Calculated properties

amorphous In-Ga-Zn oxide (In:Ga:Zn = 5:1:6), O atom (bonded to 3 In and 1 Zn; 2.72 Å from the defect) at an O vacancy holding two H (charge 0; as two H on metals; the missing O was bonded to 1 In and 3 Zn; nearest metals Zn at 1.9 Å, Zn at 1.9 Å, In at 2.1 Å, Zn at 2.2 Å and In at 3.6 Å) / HSE06 on r²SCAN geometries (remark: such values missed their lab check; a learned potential made the glass) / ¹⁷O QCC (C_Q): -1.56 MHz
gas-phase reaction Al(C2H5)2Cl → AlH(C2H5)Cl + C2H4 / r²SCAN+rVV10//PBE0-D3(BJ) (remark: the same calculation in ωB97M-V missed its lab check) / molar enthalpy of reaction at 298 K: 132.8 kJ/mol
regular silicon-silicon bond near the interface of SiO2 with (001) silicon (structural model 3), d = 1.6 Å into Si from interface 1, site coordinated by 1 O and 3 Si atoms / HSE (remark: one site in one model; one charge is only metastable; this method missed its lab check; includes rebonding) / ΔQ between the relaxed geometries of charge states +2 and 0: 13.0 amu^½ Å
a-InGaZnO4, O atom (bonded to 2 Ga and 1 Zn; 3.89 Å from the defect) at an O vacancy (charge 0; the missing O was bonded to 2 Ga and 2 Zn; nearest metals Ga at 1.4 Å, Zn at 1.6 Å, Zn at 2.3 Å, Ga at 2.4 Å and Zn at 3.5 Å) / HSE06 on r²SCAN geometries (remark: such values missed their lab check; a learned potential made the glass) / ¹⁷O QCC (C_Q): 4.61 MHz